With r2SCAN+rVV10, we obtain for rocksalt-structured AlN with 4.17% of its cation sites taken by Be and 4.17% by Ti (fully relaxed, single Al44Be2Ti2N48 SQS) (remark: the same calculation in HSE06 missed its lab check) a calculated band gap (counting any defect levels) of 2.08 eV.